Simulation summary

formula  case  method  magnetic moment per atom [Bohr magnetons per atom]
double perovskite Y₂CoMnO₆(010) surface  5.6 Å thick  r²SCAN+rVV10  0.60